[PBE] CaSrTi2O6 (Pmm2), +0.75% uniaxial strain along [100]: elastic strain energy = 0.416 meV per atom, applied uniaxial stress (σ > 0 for tension) = 1.470 GPa
[PBE] zinc-blende InAs (F-43m), +1.5% biaxial strain in the (110) plane: elastic strain energy = 3.441 meV per atom, half-trace of the in-plane stress tensor (compression negative) = 1.421 GPa
[PET-OMat-S (machine-learned potential)] Ti₂Ni₂GeSi (No. 11), -1% biaxial strain in the (010) plane: elastic strain energy = 1.842 meV per atom, half-trace of the in-plane stress tensor (compression negative) = -2.119 GPa
[MACE-MPA-0 (machine-learned potential)] FeCoO₂ (No. 156), +1.5% uniaxial strain along [0001], other dimensions held: elastic strain energy = 2.237 meV per atom, applied uniaxial stress (σ > 0 for tension) = 4.488 GPa